Computed values

r2SCAN+rVV10//rev-vdW-DF2 gives CH₃O on Cp-precovered Mo(110) (2.3 Cp/nm²) (surface cell area 1.75 nm²) (remark: the same calculation in rev-vdW-DF2 missed its lab check on clean surfaces) a formation energy (against CH4(g), H2O(g) and H2(g)) of -0.39 eV.

ωB97M-V//ωB97X-D3(BJ) gives the gas-phase dissociation NEt → CH3CHN + H (parent molecule: ethylnitrene) (remark: not checked against measurements) a bond dissociation energy at 0 K of 1.27 eV.

PBEsol predicts that Tiᵢ migration in 4H-SiC in P6₃mc (path: the lowest for long-range travel within one plane, charge +2) (remark: not checked against measurements) has a migration barrier of 3.01 eV and a migration volume (positive if pressure raises the barrier) of 3.3 Å³.

r2SCAN+rVV10 predicts that Pca2₁ Hf₀.₅Zr₀.₅O₂ with 3.12% Mg on cation sites, compensated by vacancies on 1.56% of O sites ((001) film, -3% biaxial strain, Zr₁₆Hf₁₅MgO₆₃ SQS cell, homogeneous polarization switching via Pbcm with O crossing the cation planes) has a mean travel of the anions relative to the cations of 0.685 Å and an effective charge of an anion over its travel of -1.92 e.

r2SCAN+rVV10 gives the reaction Ru(tmm)(CO)3 → Ru(tmm)(CO)2* + CO (Ru(tmm)(CO)3 = tricarbonyl(trimethylenemethane)ruthenium) at a full inhibitor layer of acetic acid (bound by AcOH + OH* → C2H3O2* + H2O; 4.5 per nm²) on hydroxylated monoclinic ZrO₂ (1̄11) surface with a bridging OH density of 4.5 nm⁻² (1.33 nm² supercell) (remark: not checked against measurements; from a constrained structure, not a true saddle) a transition-state energy (relative to the separated reactants) of 2.73 eV, an activation barrier (from the adsorbed state) of 3.49 eV and a shift of the transition-state energy by the inhibitor (inhibited less uninhibited surface, each at its best site) of 2.03 eV.

r2SCAN predicts that orthorhombic Pd₃Be in Cmcm (structure optimized with r2SCAN, axes chosen so that b > c > a) has a product ρλ of resistivity and mean free path (constant mean free path, along a) of 9.55 ×10⁻¹⁶ Ω m², a product ρλ of resistivity and mean free path (constant mean free path, along b) of 12.6 ×10⁻¹⁶ Ω m², a product ρλ of resistivity and mean free path (constant mean free path, along c) of 14.9 ×10⁻¹⁶ Ω m² and a product ρλ of resistivity and mean free path (constant mean free path, from the conductivity's mean over directions) of 11.9 ×10⁻¹⁶ Ω m².

r2SCAN predicts that Fe solute atom at an Al lattice site, coherent TB on (111), in cubic Al₃Sc in Pm3̄m (remark: not checked against measurements) has a segregation energy (on the site nearest the fault plane, negative if bound) of -0.080 eV and a change in the fault energy per 1% of sites (estimated for a dilute random solution) of -0.9 mJ/m².

scalar-relativistic r2SCAN predicts that an isolated pair of neutral Ni and Au atoms (lowest electronic state found) has an energy of the next electron configuration found above the lowest (1.4 Å apart) of 0.21 eV, an energy of the next electron configuration found above the lowest (1.5 Å apart) of 0.06 eV, an energy of the next electron configuration found above the lowest (1.6 Å apart) of 0.01 eV, an energy of the next electron configuration found above the lowest (1.8 Å apart) of 0.05 eV, an energy of the next electron configuration found above the lowest (2 Å apart) of 0.02 eV and an energy of the next electron configuration found above the lowest (2.2 Å apart) of 0.06 eV.

r2SCAN+rVV10 gives the etch step (*Cl)2(*N)AlCl → the surface without it + AlCl3(g) (AlCl3 leaving; once the site has reacted with 3 Cl2) on AlN(101̄0) at zero adsorbate coverage (0.93 nm² surface cell) (remark: not checked against measurements; no saddle was found) an activation barrier of 2.60 eV.

ωB97M-V//ωB97X-D3(BJ) gives gaseous HfMeF2 (name: difluoro(methyl)hafnium) (remark: not checked against measurements) a vertical ionization energy of 7.68 eV, an adiabatic ionization energy of 7.26 eV, a vertical electron affinity of 0.85 eV, an adiabatic electron affinity of 0.90 eV and an anion vertical detachment energy of 0.95 eV.

PBEsol ΔSCF on HSE06 geometries gives an O atom (bonded to 4 Al at 1.80 to 2.04 Å; 4.4 Å from the defect's centre; 4.1 Å into the amorphous Al2O3 from the interface) at an O vacancy (charge +2; 3.1 Å into the amorphous Al2O3 from the interface) in a stack of amorphous ZrO₂/amorphous Al₂O₃ heterostructure (remark: atoms' shifts narrowly missed their lab check; one small model of the interface; includes a wider rearrangement of the stack; atoms move off their sites; the defect has rebonded away from its first site; includes this model's interface dipole; not converged with the cell's size) a core-level O 1s binding-energy shift (relative to the mean line inside the amorphous ZrO2 without the defect) of 2.10 eV and an initial-state part of the O 1s shift (relative to the mean line inside the amorphous ZrO2 without the defect) of 1.00 eV.

ωB97X-D3(BJ) predicts that gaseous SbF4⁻ (singlet, anion of: antimony tetrafluoride) has a shortest Sb-F distance (center to ligand) of 1.924 Å, a longest Sb-F distance (center to ligand) of 2.026 Å, a smallest F-Sb-F angle of 85 degrees and a largest F-Sb-F angle of 165 degrees.